Computed values

SbSeCl (space group No. 150)
functional: r²SCAN+D4
G: 4 GPa
modulus of elasticity in tension: 11 GPa

Ti7C6N (space group No. 148)
functional: r2SCAN meta-GGA
G: 208 GPa
modulus of elasticity in tension: 495 GPa

MoO3 (space group No. 13)
functional: r2SCAN meta-GGA
G: 41 GPa
modulus of elasticity in tension: 88 GPa

WAl3 (space group No. 12)
functional: r2SCAN meta-GGA
G: 100 GPa
modulus of elasticity in tension: 246 GPa

CsScHf3N5 (space group No. 10)
functional: r²SCAN+rVV10
G: 104 GPa
modulus of elasticity in tension: 259 GPa

ordered Ga0.4Al0.6Sb (space group No. 44)
functional: r²SCAN+rVV10
G: 33 GPa
modulus of elasticity in tension: 84 GPa

NaCa2Mn2(AsO4)3 (space group I41/acd)
functional: r²SCAN+U
G: 47 GPa
modulus of elasticity in tension: 123 GPa

Sn2SeS (space group R3m)
functional: r²SCAN+rVV10
G: 21 GPa
modulus of elasticity in tension: 53 GPa

MnFe5Co6 (space group No. 71)
functional: r2SCAN meta-GGA
G: 124 GPa
modulus of elasticity in tension: 308 GPa

Sc2ZrTaReOs3 (space group Pmm2)
functional: r2SCAN meta-GGA
G: 100 GPa
modulus of elasticity in tension: 259 GPa

Pd8CuAg5Hg2 (space group P4/mmm)
functional: r2SCAN meta-GGA
G: 38 GPa
modulus of elasticity in tension: 106 GPa

FePd (space group C2/m)
functional: r2SCAN meta-GGA
G: 52 GPa
modulus of elasticity in tension: 141 GPa

ZnBe2Te3 (space group No. 169)
functional: r²SCAN+rVV10
G: 35 GPa
modulus of elasticity in tension: 88 GPa

LiZr2Zn3 (space group P4332)
functional: r2SCAN meta-GGA
G: 55 GPa
modulus of elasticity in tension: 138 GPa

Sr2Si3O8 (space group No. 14)
functional: r2SCAN meta-GGA
G: 33 GPa
modulus of elasticity in tension: 79 GPa

Ti2NbAl3 (space group No. 65)
functional: r2SCAN meta-GGA
G: 76 GPa
modulus of elasticity in tension: 192 GPa

Mn2Fe2BSbAs (space group No. 83)
functional: r2SCAN meta-GGA
G: 61 GPa
modulus of elasticity in tension: 154 GPa

Mg2SeS3 (space group P21)
functional: r²SCAN+rVV10
G: 40 GPa
modulus of elasticity in tension: 100 GPa

ZrMo2O8 (space group No. 126)
functional: r2SCAN meta-GGA
G: 38 GPa
modulus of elasticity in tension: 92 GPa

Hf3ZrC3N (space group No. 160)
functional: r2SCAN meta-GGA
G: 196 GPa
modulus of elasticity in tension: 467 GPa

Hf4Ag2AlN2 (space group No. 194)
functional: r2SCAN meta-GGA
G: 78 GPa
modulus of elasticity in tension: 199 GPa

Zr2NiSi4SbTe (space group No. 129)
functional: r2SCAN meta-GGA
G: 47 GPa
modulus of elasticity in tension: 112 GPa

LaAl4 (space group I4/mmm)
functional: r2SCAN meta-GGA
G: 29 GPa
modulus of elasticity in tension: 77 GPa

GaO (space group No. 61)
functional: r2SCAN meta-GGA
G: 49 GPa
modulus of elasticity in tension: 124 GPa

K2Sc6Se6S3 (space group P63/mcm)
functional: r2SCAN meta-GGA
G: 29 GPa
modulus of elasticity in tension: 71 GPa

Zr2MoCN (space group No. 129)
functional: r2SCAN meta-GGA
G: 155 GPa
modulus of elasticity in tension: 384 GPa

V9CoAl2 (space group No. 165)
functional: r2SCAN meta-GGA
G: 74 GPa
modulus of elasticity in tension: 196 GPa

La2AcNi6B6C3 (space group No. 71)
functional: r2SCAN meta-GGA
G: 70 GPa
modulus of elasticity in tension: 184 GPa

Ba8Pt3Bi3 (space group No. 146)
functional: r²SCAN+rVV10
G: 11 GPa
modulus of elasticity in tension: 30 GPa

ThCu2Zn9 (space group No. 141)
functional: r2SCAN meta-GGA
G: 73 GPa
modulus of elasticity in tension: 179 GPa

Ag3Mg6ZnAl2Te12 (space group No. 121)
functional: r2SCAN meta-GGA
G: 10 GPa
modulus of elasticity in tension: 27 GPa

CsSc2ZrSbTe3 (space group No. 160)
functional: r2SCAN meta-GGA
G: 25 GPa
modulus of elasticity in tension: 64 GPa